Within r2SCAN+rVV10, a Pca2_1-phase Hf0.5Zr0.5O2(001) slab between two TaC(001) contacts held at the same potential (8 cation planes thick, ordered alloy, rock-salt TaC strained to fit the film, abrupt single-domain model, polarization counted from cubic fluorite, at the interface that the polarization points away from) (remark: not checked against measurements; the electrode is strained by up to 5.3%; the film reconstructed here) is found to have an areal number density of film Zr to electrode C contacts of 3.8 per nm², a shortest Zr(film)–C(electrode) distance of 2.66 Å, an average Zr(film)–C(electrode) bond length of 2.81 Å, an areal number density of film Hf to electrode Ta contacts of 15.1 per nm², a shortest Hf(film)–Ta(electrode) distance of 3.22 Å and an average Hf(film)–Ta(electrode) bond length of 3.50 Å.